DFT results

DFT-r2SCAN predicts that Ge1 H4 Si2 Sn1 in Pm has a volume of 19.3 Å³ per atom. DFT-r2SCAN predicts that Mo3Se3I in R-3 (remark: the magnetic order is undecided) has a largest atomic moment of 0.16 μB, a magnetisation of 0.07 T, a size of the spin polarisation at Fermi level of 3 % and a lead of parallel spins over the best other order of 0.0 meV per magnetic atom. DFT-HSE06 predicts that barium strontium bismuth iodide (BaSr2BiI3) in P4/mmm has a computed band gap of 1.39 eV. DFT-r2SCAN gives potassium aluminum silicide (KAlSi) in P4/nmm a density of 2.09 g/cm³, an energy above competing phases of -60 meV/atom, a cohesive energy of 3.19 eV/atom and a states at Fermi level of 0.15 per eV per atom. DFT-r2SCAN gives zirconium copper hydride (ZrCuH) in P4/nmm a bulk modulus of 137 GPa. r²SCAN+rVV10 gives KNaTh2Mg4P4N2 in P4mm a shear modulus of 31 GPa and a Young's modulus of 79 GPa. r²SCAN+rVV10 predicts that copper tantalum telluride (Cu3TaTe4) in Fmm2 has a density of 7.09 g/cm³, an energy above competing phases of 73 meV/atom and a cohesive energy of 4.07 eV/atom. DFT-r2SCAN gives TiTaAl2 in P4/mmm a formation energy of -0.37 eV per atom. r²SCAN+rVV10 gives manganese bromide (MnBr3) in Fddd a largest atomic moment of 3.76 μB, a magnetisation of 0.00 T and a lead of parallel spins over the best other order of -18 meV per magnetic atom. DFT-r2SCAN predicts that intermetallic VFePt2 in P4/mmm has a largest atomic moment of 3.12 μB, a magnetisation of 0.20 T and a size of the spin polarisation at Fermi level of 57 %. DFT-r2SCAN predicts that Ti3Os2Cd2 in I4/mmm has a volume of 16.7 Å³ per atom. r²SCAN+rVV10 predicts that calcium lanthanum nitride (CaLa3N) in Pm-3m has a density of 5.34 g/cm³, an energy above competing phases of 98 meV/atom, a cohesive energy of 4.49 eV/atom and a states at Fermi level of 1.13 per eV per atom. DFT-r2SCAN predicts that the (101) surface of Ni3B in Pnma (no spin) has a surface energy of 2.47 J/m². the study of doping limits (r²SCAN, against HSE06's band edges) gives As1 Bi1 O4 in C2/c a p-type doping limit above the valence-band top of 1.63 eV and a n-type doping limit below the conduction-band bottom of 1.09 eV. fully quasi-harmonic phonons in HSE06 (with r²SCAN's k-mesh correction) predicts that As1 Co2 Hf2 Sb1 in I-42d has a mean linear thermal expansion at 300 K in the full quasi-harmonic approximation by HSE06 of 7.7 10⁻⁶/K. r²SCAN, with faces that a learned potential relaxed and DFT didn't gives B2 Eu2 O5 in P-1 a formation energy of a 5 nm particle, from slabs that a learned potential relaxed and DFT didn't of -2.878 eV per atom. r²SCAN+U predicts that cesium vanadium fluoride (CsVF3) in R-3m has a magnetic moment of 0.00 μB per atom. r²SCAN+rVV10 predicts that calcium lead sulfide (Ca3Pb4S7) in R3 has a computed band gap of 2.04 eV. DFT-r2SCAN gives Rb13K4CuC18O18N18 in P1 a magnetic moment of 0.00 μB per atom. r²SCAN+rVV10 gives RbTcO3 in Pm-3m a computed band gap of 0.00 eV. DFT-r2SCAN predicts that the cubic Cu2Se (211) surface in Fm-3m (remark: perhaps lowered by a distortion) has a surface energy of 0.14 J/m². r²SCAN+rVV10 gives In2 Si3 Te1 Zr2 in Pmmn a magnetic moment of 0.00 μB per atom. DFT-r2SCAN gives Li2GdAlNb20O32 in P1 a bulk modulus of 106 GPa. As measured, Ga2Te3 (F-43m) has a cohesive energy of 3.04 eV per atom (heats of formation). As measured, Ga2Te3 (α, F-43m) has a density of 5.57 g/cm³ (300 K). r²SCAN+rVV10 predicts that Ga2Te3 in I-42d has a density of 5.62 g/cm³, an energy above competing phases of 14 meV/atom and a cohesive energy of 3.08 eV/atom. HSE06 (on a learned potential's structures, which DFT didn't relax again where its forces were small, with any size correction from that potential's own relaxations, and in HSE06's lattice) predicts that olivine LiFePO4 has a migration barrier for Li by vacancies along the easiest path, by HSE06 of 0.31 eV. PBEsol, with faces that a learned potential relaxed and DFT didn't predicts that yttrium bismuth oxide (Y3BiO6) in Ia-3 has a formation energy of a 5 nm particle, from slabs that a learned potential relaxed and DFT didn't of -2.913 eV per atom. DFT-r2SCAN predicts that intermetallic Co5Al3 in Cmmm has a density of 6.83 g/cm³, an energy above competing phases of 26 meV/atom, a cohesive energy of 4.68 eV/atom and a states at Fermi level of 0.21 per eV per atom. DFT-r2SCAN predicts that protactinium zirconium nitride (Pa2ZrN3) in P-3m1 has a volume of 14.0 Å³ per atom. r²SCAN+U ΔSCF, scaled to measurement predicts that Ba2 Br2 Ca1 O2 in I4/mmm has an estimated energy of Ce³⁺'s lowest 4f-5d absorption of 2.48 eV. DFT-r2SCAN predicts that O24 Si1 Sr8 Ti7 in R-3 has a magnetic moment of 0.00 μB per atom. DFT-r2SCAN gives C4 N1 Ti8 in R-3m a formation energy of -1.02 eV per atom. DFT-r2SCAN predicts that K1 Mg1 O4 Sn1 Tl1 in R3c has a volume of 17.6 Å³ per atom.